DFT results

rev-vdW-DF2//r2SCAN+rVV10 run on S* on a-SiO2, OH density 4.1 nm⁻², coverage of 0.69 × 10¹⁴ cm⁻² (remark: the same calculation in r2SCAN+rVV10 missed its lab check; one small patch, and a learned potential made the glass; the surface is metastable, as it has a lower form; a bond of the surface opens) finished: energy of adsorption, negative when adsorption is favorable = -1.76 eV
TASK on r2SCAN geometries run on In-doped SiGe (F-43m, 7.3×10²⁰ cm⁻³, 3.12% of Ge sites substituted), non-SOC calculation, ordered alloy host at its undoped r2SCAN lattice constants, periodic neutral impurity array (remark: not checked against measurements) finished: ΔE_VBM (doped minus undoped, host cores aligned) = 0.175 eV, Bloch spectral weight of the VB edge = 91 %, proportion of the VBM wavefunction residing on In = 5.7 %, host-core-aligned shift of the conduction band minimum (CBM) with doping = 0.057 eV, Bloch character retained by the conduction band edge = 98 %, In character at the bottom of the conduction band = 1.0 %
r2SCAN + Kubo-Greenwood on PBEsol geometries run on NiSi2 in Fm-3m, antisite disorder, long-range order parameter 0.50, where 1 is ordered and 0 random, atoms at rest, averaged over directions (remark: not checked against measurements; a cell changed shape, which a film might not allow; not fully relaxed) finished: residual resistivity ρ_0 = 119 uOhm cm
HSE06 ΔSCF on r2SCAN+rVV10 geometries run on H-covered Si(100)-p(2×1) with all dimers doubly occupied (one H per dimer Si), C atom (in CH3; bonded to 3 H, and to Si of the surface) of reacted CH2 (turned into CH3 (with H from the slab, on Si)), coverage 0.85 × 10¹⁴ cm⁻² (remark: other products may be lower) finished: BE(C 1s) relative to E_vac of the surface prior to adsorption (single-line experimental calibration) = 288.77 eV
r2SCAN on r2SCAN+rVV10 geometries run on hydroxylated MgO(111), with 13.1 bridging OH per nm², Cl atom (bonded to Al; accepting an H bond from O; one of 3 alike) of intact adsorbed AlCl3, coverage 1.09 per nm² finished: ground-state q_Bader(Cl) = -0.81 e, Bader charge on Cl in the core-hole state, including the charge of the hole = 0.00 e, adsorbate Bader electron gain in the core-hole state (overstates charge transfer) = 0.14
B2GP-PLYP-D3(BJ)//ωB97X-D3(BJ) run on cleavage of the Co(NO)(OH2)–CO bond in gas-phase Co(CO)(NO)(OH2) (remark: not checked against measurements) finished: bond dissociation energy (BDE) at 0 K = 1.41 eV
rev-vdW-DF2//r2SCAN+rVV10 run on bare molybdenum(110), reaction Ru(tmm)(CO)3 → Ru(tmm)(CO)3* (between the inhibitors; Ru(tmm)(CO)3 = tricarbonyl(trimethylenemethane)ruthenium) at a full inhibitor layer of ethanol (bound by EtOH → C2H5O* + ½ H2; 5.9 per nm²), simulation cell cross-section 1.54 nm² (remark: not checked against measurements; the inhibitors move aside, over an unknown barrier) finished: final-state energy with products adsorbed, relative to reactants at infinite separation = -2.26 eV
r²SCAN run on low-density amorphous InGaZnO4 (5.24 g/cm³), Ga atom (bonded to 4 O; 3.80 Å from the defect) at interstitial H (charge -1; as a hydroxyl; nearest metals Zn at 2.5 Å, In at 2.5 Å, In at 2.6 Å, Zn at 2.6 Å and In at 3.6 Å) (remark: such values missed their lab check; a learned potential made the glass; metals trap two of the electrons, and in HSE06 such forms are almost never as stable as charge +1; includes a lasting rearrangement of the glass) finished: ⁷¹Ga quadrupole coupling C_Q (eQV_zz/h) = 14.7 MHz, asymmetry parameter of the nuclear quadrupole interaction = 0.81